At the r²SCAN level, a Zn atom (neighbours O at 2.01, 2.01, 2.05 and 2.12 Å; nearest metal Ga at 2.68 Å; 2.0 Å from the defect) at an O vacancy (charge +1; the missing O was bonded to 2 Ga and 1 Zn; nearest metals Ga at 1.8 Å, Zn at 2.0 Å, Ga at 2.6 Å, Ga at 3.0 Å and Zn at 3.5 Å) in amorphous InGaZnO4 quenched at 3 K/ps (remark: a learned potential made the glass; this form is never the stable one in HSE06) shows a net s spin on the atom (in its PAW sphere) of 0.009 electrons, a net p spin on the atom (in its PAW sphere) of 0.012 electrons and a net d spin on the atom (in its PAW sphere) of 0.005 electrons.